Calculated properties

a collision-limit estimate on r2SCAN-D4//PBE0-D3(BJ) run on gas-phase reaction BMe2(NEtMe) → BMe2 + NEtMe (remark: not checked against measurements) finished: log10 of an upper bound on the high-pressure rate constant in s⁻¹ (200 °C) = -31.9, log10 of an upper bound on the high-pressure rate constant in s⁻¹ (300 °C) = -22.7, log10 of an upper bound on the high-pressure rate constant in s⁻¹ (400 °C) = -16.3
a collision-limit estimate on ωB97M(2)//PBE0-D3(BJ) run on gas-phase reaction [Zn(OEt)2]2 → 2 Zn(OEt)2 (remark: not checked against measurements) finished: log10 of an upper bound on the high-pressure rate constant in s⁻¹ (200 °C) = 0.4, log10 of an upper bound on the high-pressure rate constant in s⁻¹ (300 °C) = 3.7, log10 of an upper bound on the high-pressure rate constant in s⁻¹ (400 °C) = 6.1
a collision-limit estimate on r2SCAN-D4//PBE0-D3(BJ) run on gas-phase reaction SiF3(NMe2) → SiF3 + NMe2 (remark: not checked against measurements) finished: log10 of an upper bound on the high-pressure rate constant in s⁻¹ (200 °C) = -25.4, log10 of an upper bound on the high-pressure rate constant in s⁻¹ (300 °C) = -17.6, log10 of an upper bound on the high-pressure rate constant in s⁻¹ (400 °C) = -12.2
a collision-limit estimate on ωB97M(2)//PBE0-D3(BJ) run on gas-phase reaction AsBr → As + Br (remark: not checked against measurements) finished: log10 of an upper bound on the high-pressure rate constant in s⁻¹ (200 °C) = -13.3, log10 of an upper bound on the high-pressure rate constant in s⁻¹ (300 °C) = -8.4, log10 of an upper bound on the high-pressure rate constant in s⁻¹ (400 °C) = -5.0
a collision-limit estimate on ωB97M-V//PBE0-D3(BJ) run on gas-phase reaction Si(nPr)Cl3 → SiCl3 + nPr (remark: not checked against measurements) finished: log10 of an upper bound on the high-pressure rate constant in s⁻¹ (200 °C) = -22.6, log10 of an upper bound on the high-pressure rate constant in s⁻¹ (300 °C) = -15.1, log10 of an upper bound on the high-pressure rate constant in s⁻¹ (400 °C) = -9.9
a collision-limit estimate on r2SCAN-D4//PBE0-D3(BJ) run on gas-phase reaction In(acnac)3 → In(acnac)2 + acnac, acnac: 4-methylamino-3-penten-2-onato (remark: not checked against measurements) finished: log10 of an upper bound on the high-pressure rate constant in s⁻¹ (200 °C) = -15.8, log10 of an upper bound on the high-pressure rate constant in s⁻¹ (300 °C) = -9.2, log10 of an upper bound on the high-pressure rate constant in s⁻¹ (400 °C) = -4.7
a collision-limit estimate on ωB97M(2)//PBE0-D3(BJ) run on gas-phase reaction B(NCO)3 → B(NCO)2 + NCO (remark: not checked against measurements) finished: log10 of an upper bound on the high-pressure rate constant in s⁻¹ (200 °C) = -42.3, log10 of an upper bound on the high-pressure rate constant in s⁻¹ (300 °C) = -31.6, log10 of an upper bound on the high-pressure rate constant in s⁻¹ (400 °C) = -24.0
a collision-limit estimate on ωB97M-V//PBE0-D3(BJ) run on the gas-phase reaction SiMe3(iBu) → SiMe3 + iBu (remark: not checked against measurements) finished: log10 of an upper bound on the high-pressure rate constant in s⁻¹ (200 °C) = -21.8, log10 of an upper bound on the high-pressure rate constant in s⁻¹ (300 °C) = -14.5, log10 of an upper bound on the high-pressure rate constant in s⁻¹ (400 °C) = -9.3
a collision-limit estimate on CCSD(T)//PBE0-D3(BJ) run on gas-phase reaction AlH3(PH3) → AlH3 + PH3 (remark: not checked against measurements) finished: log10 of an upper bound on the high-pressure rate constant in s⁻¹ (200 °C) = 10.2, log10 of an upper bound on the high-pressure rate constant in s⁻¹ (300 °C) = 11.2, log10 of an upper bound on the high-pressure rate constant in s⁻¹ (400 °C) = 11.9
a collision-limit estimate on r2SCAN-D4//PBE0-D3(BJ) run on gas-phase reaction Sn(NEt2)2 → Sn(NEt2) + NEt2 (remark: not checked against measurements) finished: log10 of an upper bound on the high-pressure rate constant in s⁻¹ (200 °C) = -4.3, log10 of an upper bound on the high-pressure rate constant in s⁻¹ (300 °C) = -0.1, log10 of an upper bound on the high-pressure rate constant in s⁻¹ (400 °C) = 2.9
a collision-limit estimate on CCSD(T)//PBE0-D3(BJ) run on gas-phase reaction Zr(OMe)3(OtBu) → Zr(OMe)3 + OtBu (remark: not checked against measurements) finished: log10 of an upper bound on the high-pressure rate constant in s⁻¹ (200 °C) = -33.8, log10 of an upper bound on the high-pressure rate constant in s⁻¹ (300 °C) = -24.3, log10 of an upper bound on the high-pressure rate constant in s⁻¹ (400 °C) = -17.7
a collision-limit estimate on CCSD(T)//PBE0-D3(BJ) run on gas-phase reaction Si(NMe2)3(NEt2) → Si(NMe2)3 + NEt2 (remark: not checked against measurements) finished: log10 of an upper bound on the high-pressure rate constant in s⁻¹ (200 °C) = -24.1, log10 of an upper bound on the high-pressure rate constant in s⁻¹ (300 °C) = -16.2, log10 of an upper bound on the high-pressure rate constant in s⁻¹ (400 °C) = -10.6
a collision-limit estimate on PBE0-D3(BJ) run on gas-phase reaction GeHI3 → GeI3 + H (remark: not checked against measurements) finished: log10 of an upper bound on the high-pressure rate constant in s⁻¹ (200 °C) = -13.6, log10 of an upper bound on the high-pressure rate constant in s⁻¹ (300 °C) = -8.3, log10 of an upper bound on the high-pressure rate constant in s⁻¹ (400 °C) = -4.6
a collision-limit estimate on ωB97M(2)//PBE0-D3(BJ) run on gas-phase reaction SiH2 → SiH + H (remark: not checked against measurements) finished: log10 of an upper bound on the high-pressure rate constant in s⁻¹ (200 °C) = -19.3, log10 of an upper bound on the high-pressure rate constant in s⁻¹ (300 °C) = -13.1, log10 of an upper bound on the high-pressure rate constant in s⁻¹ (400 °C) = -8.8
a collision-limit estimate on PBE0-D3(BJ) run on gas-phase reaction PCl2(OiPr) → PCl2 + OiPr (remark: not checked against measurements) finished: log10 of an upper bound on the high-pressure rate constant in s⁻¹ (200 °C) = -19.0, log10 of an upper bound on the high-pressure rate constant in s⁻¹ (300 °C) = -12.2, log10 of an upper bound on the high-pressure rate constant in s⁻¹ (400 °C) = -7.4
a collision-limit estimate on PBE0-D3(BJ) run on the gas-phase reaction ZnMe(hmds) → ZnMe + hmds, hmds: bis(trimethylsilyl)amido (remark: not checked against measurements) finished: log10 of an upper bound on the high-pressure rate constant in s⁻¹ (200 °C) = -22.6, log10 of an upper bound on the high-pressure rate constant in s⁻¹ (300 °C) = -15.2, log10 of an upper bound on the high-pressure rate constant in s⁻¹ (400 °C) = -10.1